Computed values

4H-silicon carbide, point defect Au_Si, 4H polytype, charge 0, spin 3/2, on the hexagonal site of Si, about C3v symmetry, nucleus: C with 4 Si at 1.88 to 1.89 Å, 4.77 Å from the atom with the most spin, mean of 3 alike | DD-PBE0 on HSE06 geometries | isotropic HFCC for ¹³C 4.85 MHz | dipolar part of the ¹³C hyperfine interaction, (A∥ − A_iso)/2 1.27 MHz | Voronoi spin population of the atom 0.034 electrons
carbon (Fd-3m), point defect Mo_C, charge -1, spin 1/2, about D2d symmetry, nucleus: C with 4 C at 1.54 to 1.56 Å, 2.96 Å from the atom with the most spin, mean of 4 alike | DFT-HSE06 | isotropic HFCC for ¹³C 1.80 MHz | dipolar part of the ¹³C hyperfine interaction, (A∥ − A_iso)/2 0.76 MHz | Voronoi spin population of the atom 0.004 electrons